According to r²SCAN, La$_2$Sc$_2$In$_2$O (I4/mmm) has an average DOS within approximately ±0.4 eV of the Fermi level of 0.561 states/eV per atom. At the HSE06 level, substitutional palladium on the gold site (PdAu) in BaAuSn$_3$ (I4mm) (1 in 5) shows an average DOS within approximately ±0.4 eV of the Fermi level of 0.257 states/eV per atom. According to r²SCAN, a neutral vacancy on the silicon sublattice (VSi) (site 3 of 3) in Zr$_2$RhPt$_3$Si$_4$ (P$\bar{4}$m2) (40-atom cell) has an average DOS within approximately ±0.4 eV of the Fermi level of 0.324 states/eV per atom. According to LAK, substitutional nitrogen on the carbon site (NC) (site 2 of 2) in Si$_4$C$_3$Ge (Pmm2) (16.7% N) has an average DOS within approximately ±0.4 eV of the Fermi level of 0.129 states/eV per atom. At the HSE06 level, a neutral vacancy on the scandium sublattice (VSc) (18-fold site) in Sc$_2$Ni$_{12}$P$_7$ (P$\bar{6}$) (42-atom cell) shows an average DOS within approximately ±0.4 eV of the Fermi level of 0.387 states/eV per atom. According to GGA-PBEsol, Fe2Pt6Ni (Fmmm) has an average DOS within approximately ±0.4 eV of the Fermi level of 0.870 states/eV per atom, an electron spin polarization in an energy window around E$_F$ of -23.30 % and a highest spin moment of any atom of 3.129 μ_B. At the r²SCAN+rVV10+SOC level, a neutral vacancy on the selenium sublattice (VSe) (site 2 of 6) in TiHfTaSe$_6$ (P3m1) (36-atom cell) shows an average DOS within approximately ±0.4 eV of the Fermi level of 0.427 states/eV per atom. At the GGA-PBEsol level, substitutional indium on the molybdenum site (InMo) in MgMoF$_6$ (R$\bar{3}$) (1 in 4) (remark: doubtful: the average over energy may be far from the value at the Fermi level itself, and can even change the other way) shows an average DOS within approximately ±0.4 eV of the Fermi level of 0.373 states/eV per atom. At the r²SCAN+D3(BJ) level, Se substituting for O (4-fold site) in RhPt2ZnO6 (Cmmm) (1 in 18) shows an average DOS within approximately ±0.4 eV of the Fermi level of 0.227 states/eV per atom, an electron spin polarization in an energy window around E$_F$ of -4.23 %, a net spin magnetic moment per cell of 0.640 μ_B and a highest spin moment of any atom of 0.654 μ_B. At the HISS level, Hf$_2$TaGe$_6$ (C222) shows an average DOS within approximately ±0.4 eV of the Fermi level of 0.230 states/eV per atom. According to HISS, SrCaGa$_4$ (F$\bar{4}$3m) has an average DOS within approximately ±0.4 eV of the Fermi level of 0.374 states/eV per atom. According to GGA-PBEsol, a neutral vacancy on the manganese sublattice (VMn) in Li$_2$ScMnSe$_4$ (P2/m) (32-atom cell) has an average DOS within approximately ±0.4 eV of the Fermi level of 0.190 states/eV per atom, an electron spin polarization in an energy window around E$_F$ of 35.78 %, a net spin magnetic moment per cell of 9.07 μ_B and a highest spin moment of any atom of 3.126 μ_B. According to LDA, Sb substituting for Se (site 1 of 4) in Ti2NbMoSe8 (P1) (1 in 32) has an average DOS within approximately ±0.4 eV of the Fermi level of 0.566 states/eV per atom. At the r²SCAN+D3(BJ) level, HfTa$_2$Pt$_2$S$_{10}$ (P$\bar{1}$) shows an average DOS within approximately ±0.4 eV of the Fermi level of 0.285 states/eV per atom. At the mBEEF level, CrMoCN (P$\bar{3}$m1) shows an average DOS within approximately ±0.4 eV of the Fermi level of 0.390 states/eV per atom. At the r²SCAN level, Ag substituting for Cu (site 1 of 4) in Cu9Sn2Sb (C2/m) (1 in 36) shows an average DOS within approximately ±0.4 eV of the Fermi level of 0.270 states/eV per atom. At the optPBE-vdW level, a neutral H interstitial in Fe4CoPd2Ni (P4/mmm) (32-atom cell) shows an average DOS within approximately ±0.4 eV of the Fermi level of 0.933 states/eV per atom, an electron spin polarization in an energy window around E$_F$ of -39.73 %, a net spin magnetic moment per cell of 53.23 μ_B and a highest spin moment of any atom of 2.684 μ_B. At the r²SCAN level, substitutional bismuth on the tin site (BiSn) (site 1 of 2) in CaRu$_4$Sn$_6$ (I$\bar{4}$2m) (1 in 18) shows an average DOS within approximately ±0.4 eV of the Fermi level of 0.569 states/eV per atom. At the HSE06 level, Mg$_3$Y$_2$Cu (P6$_3$/mmc) shows an average DOS within approximately ±0.4 eV of the Fermi level of 0.796 states/eV per atom. At the HSE06 level, ScNi$_2$Ag (P4/mmm) shows an average DOS within approximately ±0.4 eV of the Fermi level of 0.298 states/eV per atom. According to MS-B86bl, AuAg5In2 (Pbam) has an average DOS within approximately ±0.4 eV of the Fermi level of 0.282 states/eV per atom. According to vdW-DF-cx, ZrVMoGa$_4$ (I$\bar{4}$m2) has an average DOS within approximately ±0.4 eV of the Fermi level of 0.530 states/eV per atom. At the GGA-PBEsol level, a neutral Te vacancy (site 1 of 2) in Sc6Ge2PTe3 (C2/m) (36-atom cell) shows an average DOS within approximately ±0.4 eV of the Fermi level of 0.373 states/eV per atom. According to HSE06, Hf$_5$Se$_4$ (I4/m) has an average DOS within approximately ±0.4 eV of the Fermi level of 0.382 states/eV per atom. At the GGA-PBEsol level, Ni substituting for Mn in Mn2ZnGa (Fm-3m) (1 in 16) shows an average DOS within approximately ±0.4 eV of the Fermi level of 0.687 states/eV per atom, an electron spin polarization in an energy window around E$_F$ of -45.02 %, a net spin magnetic moment per cell of 33.96 μ_B and a highest spin moment of any atom of 2.580 μ_B. At the HSEsol level, a neutral hydrogen interstitial defect (H$_\text{i}$) in ZrNbN$_2$ (P6$_3$mc) (32-atom cell) shows an average DOS within approximately ±0.4 eV of the Fermi level of 0.279 states/eV per atom. According to r²SCAN+SOC, substitutional silver on the indium site (AgIn) (11-fold site) in ZrPtIn$_5$ (P4/mmm) (1 in 20) has an average DOS within approximately ±0.4 eV of the Fermi level of 0.387 states/eV per atom. According to GGA-PBEsol, substitutional oxygen on the boron site (OB) in titanium monoboride (Pnma) (1 in 16) has an average DOS within approximately ±0.4 eV of the Fermi level of 0.522 states/eV per atom. At the LDA level, nickel shows an average DOS within approximately ±0.4 eV of the Fermi level of 1.500 states/eV per atom, an electron spin polarization in an energy window around E$_F$ of -69.12 % and a highest spin moment of any atom of 0.619 μ_B. When it is measured, the ordered moment is 0.6 μB (fcc, for Ni, 0 K, neutron diffraction). According to r²SCAN, NbO-type tungsten mononitride has an average DOS within approximately ±0.4 eV of the Fermi level of 0.266 states/eV per atom. According to BEEF-vdW, Au substituting for Cu in Pd2CuAs (Fm-3m) (1 in 8) has an average DOS within approximately ±0.4 eV of the Fermi level of 0.433 states/eV per atom. According to GGA-PBEsol, Sc5Rh4Sn (P4/mmm) has an average DOS within approximately ±0.4 eV of the Fermi level of 0.458 states/eV per atom.